MgCdS2 [P-4m2] / G0W0 with spin-orbit coupling / calculated energy gap 3.77 eV
La3YSc4O12 [Pm] / DD-RSH-CAM with spin-orbit coupling / calculated energy gap 7.27 eV
Ca$_2$Ta$_2$O$_7$ [#74] / DFT-HSE06 / calculated energy gap 4.90 eV
smithsonite (ZnCO3) [R-3c] / HSEsol / calculated energy gap 5.81 eV
MgBC [#187], spin polarization neglected / DFT-r2SCAN / calculated energy gap 0.00 eV
ZnGeAsP [#24] / DD-r2SCANH with spin-orbit coupling / calculated energy gap 1.54 eV
La$_2$TiO$_5$ [#62] / DD-RSH-CAM with spin-orbit coupling / calculated energy gap 6.76 eV
Ca$_3$Pd$_6$Bi$_5$ [#71] / DFT-r2SCAN / calculated energy gap 0.00 eV
Zr$_4$BN$_2$ [#12] / r2SCAN+rVV10 / calculated energy gap 0.00 eV
Ba2Sn3O8 [C2/m] / r2SCANh / calculated energy gap 3.73 eV
Bi$_2$TiO$_5$ [#36] / r2SCAN+D4 / calculated energy gap 3.14 eV
MgCrO$_4$ [#12] / DFT-HSE06 / calculated energy gap 3.94 eV